Simulation summary

crystal & symmetry & theory & result \\
\hline
NiAl & C2/m, monoclinic & r²SCAN & permittivity at 633 nm (ε1) 0.24; permittivity at 633 nm (ε2) 11 \\
Ta3Mo8 & C2/m & r²SCAN & electrons per atom (filled shells, Ta 5d) 3.9; band centre from the Fermi level (filled shells, Ta 5d) -2.47 eV; electrons per atom (filled shells, Mo 4d) 5.2; band centre from the Fermi level (filled shells, Mo 4d) -2.55 eV \\
FeRh4Si2 & R-3m, rhombohedral & r²SCAN & log moment slope with log volume 0.51; hydrostatic bulk modulus 227 GPa \\
Zr5TaGe4 & P4/m & r²SCAN & shear modulus 90.9 GPa; Young's modulus 225 GPa; Poisson ratio 0.24; density 8.14 g/cm³; hydrostatic bulk modulus 141 GPa; universal anisotropy index 0.18 \\
Ni3Rh7 & P-1, triclinic & r²SCAN & mean Bader charge (Ni) 0.21 e; mean Bader charge (Rh) -0.09 e \\
Cr3SeI4Cl3 & P3m1, trigonal & r2SCAN+U+rVV10 & energy above hull 41 meV/atom; density 4.50 g/cm³; formation energy with spin-orbit coupling -0.857 eV/atom \\
Pb2BiF11 & Ibam, orthorhombic & r²SCAN & energy above hull 17 meV/atom; cohesive energy 3.47 eV/atom; density 6.29 g/cm³; formation energy with spin-orbit coupling -2.119 eV/atom \\
GaSe & C2/m & r2SCAN+rVV10 & field gradient Vzz (Ga) -9.00 ×10²¹ V/m²; field gradient's asymmetry (Ga) 0.24; quadrupole coupling size (Ga) 37.2 MHz; highest NQR line (Ga) 18.8 MHz; field gradient Vzz (Se) -7.85 ×10²¹ V/m²; field gradient's asymmetry (Se) 0.19 \\
Ba2Si3O8 & P21 & r²SCAN & bulk over shear modulus 1.80; longitudinal sound speed 5.25 km/s; transverse sound speed 2.96 km/s; mean sound speed 3.30 km/s; Debye temperature 392 K; minimum lattice thermal conductivity 0.99 W/(m K) \\
CoCr(PO4)2 & P2_1/m, monoclinic & r2SCAN+U & electron density of states mass 7.2 m_e; effective density of conduction states at 300 K 4.8e+20 per cm³; distance to the next conduction band of its spin 0.00 eV; distance to the conduction bottom of the other spin 3.33 eV; hole mass 3.3 m_e; hole density of states mass 3.2 m_e \\
SrNiRh2Ga4 & R-3m & r²SCAN & volume 17 Å³ per atom \\
TiSnAs & P4/nmm & r²SCAN & nearest neighbours (Ti–As) 2.57 Å; nearest neighbours (Ti–Sn) 2.90 Å \\
Mg6Pd10Ag & P-31m, trigonal & r²SCAN & volume 16 Å³ per atom \\
La8IrPt3Te4 & R-3m, rhombohedral & r2SCAN+rVV10 & resistivity times mean free path along worst axis 39.3 ×10⁻¹⁶ Ω m² \\
Tl2VBr2Cl4 & C2/m, monoclinic & r2SCAN+U+rVV10 & electron density of states mass 5.3 m_e; effective density of conduction states at 300 K 3.1e+20 per cm³; distance to the next conduction band of its spin 0.00 eV; hole mass 1.0 m_e; hole density of states mass 1.2 m_e; effective density of valence states at 300 K 3.2e+19 per cm³ \\
CaScAu2 & P4/mmm, tetragonal & r²SCAN & electrons per atom (filled shells, Sc 3d) 1.9; band centre from the Fermi level (filled shells, Sc 3d) -2.47 eV; electrons per atom (filled shells, Au 5d) 9.7; band centre from the Fermi level (filled shells, Au 5d) -4.98 eV \\
Y2BiF11 & Ibam & r²SCAN & electron density of states mass 1.2 m_e; effective density of conduction states at 300 K 3.2e+19 per cm³; distance to the next conduction band 0.05 eV; hole mass 27 m_e; hole density of states mass 19 m_e; effective density of valence states at 300 K 2.1e+21 per cm³ \\
Mg2Pd6P & Immm, orthorhombic & r²SCAN & energy of formation -0.6 eV per atom \\
Mg2InWO6 & P1, triclinic & r2SCAN+U & hole mass (at 15° from the normal to the ac plane) 5.3 m_e; hole mass (at 13° from a) 15 m_e; hole mass (at 12° from the normal to the ab plane) 26 m_e \\
MgCoH3 & Pm-3m, cubic & HSE06 & calculated least direct gap 3.59 eV \\
YWN3 & Pmc2_1, orthorhombic & r2SCAN shifted to the HSE06 gap & refractive index at long wavelengths 2.80; electronic permittivity 7.84; refractive index at 589 nm 2.99; birefringence at long wavelengths 0.232; birefringence at 589 nm 0.275; onset of direct absorption at 1 per μm 3.01 eV \\
HfTiCu & P4/nmm & r²SCAN & elastic constant (C11) 213 GPa; elastic constant (C12) 76.8 GPa; elastic constant (C13) 101 GPa; elastic constant (C33) 181 GPa; elastic constant (C44) 72.5 GPa; elastic constant (C66) 53.1 GPa \\
C2H6Cd3I6N2O2 & Pnnm, orthorhombic & r2SCAN+rVV10 & field gradient Vzz (C) 4.17 ×10²¹ V/m²; field gradient's asymmetry (C) 0.53; field gradient Vzz (O) -11.0 ×10²¹ V/m²; field gradient's asymmetry (O) 0.84; quadrupole coupling size (O) 6.80 MHz; highest NQR line (O) 1.85 MHz \\
Y2Ir5InB2 & P4/mbm, tetragonal & r²SCAN & field gradient Vzz (B) 0.37 ×10²¹ V/m²; field gradient's asymmetry (B) 0.86; quadrupole coupling size (B) 0.362 MHz; highest NQR line (B) 0.202 MHz \\
Sr5Sn2Bi6 & Pbam & r2SCAN+rVV10 & states at the Fermi level 0.037 per eV per atom \\
LaIn2Bi & P4/mmm, tetragonal & r2SCAN+rVV10 & interband ε2 (0.5 eV) 82; interband ε2 (0.75 eV) 54; interband ε2 (1 eV) 42; interband ε2 (1.25 eV) 32; interband ε2 (1.5 eV) 29; interband ε2 (2 eV) 15 \\
DyPtSi & Pnma, orthorhombic & r²SCAN & elastic constant (C44) 92.0 GPa; elastic constant (C55) 74.8 GPa; elastic constant (C66) 55.7 GPa \\
Au5Zn5Al & P-1, triclinic & r²SCAN & mean Bader basin volume (Au) 21.5 Å³; mean Bader basin volume (Zn) 13.0 Å³; mean Bader basin volume (Al) 7.8 Å³ \\
Rb2EuMgBi2 & P-4m2, tetragonal & HSE06 & calculated least direct gap 1.10 eV \\
Sr2PdRhO6 & C2/m, monoclinic & r²SCAN & elastic constant (C11) 259 GPa; elastic constant (C12) 92.7 GPa; elastic constant (C13) 145 GPa; elastic constant (C22) 260 GPa; elastic constant (C23) 114 GPa; elastic constant (C33) 248 GPa \\
BaCuPuS3 & Cmcm, orthorhombic & r²SCAN & mean Bader basin volume (Ba) 26.4 Å³; mean Bader basin volume (Cu) 13.6 Å³; mean Bader basin volume (Pu) 19.9 Å³; mean Bader basin volume (S) 28.1 Å³ \\
RbRuBrCl6 & P1, triclinic & r2SCAN+rVV10 & mean electron mass 13.00 electron masses \\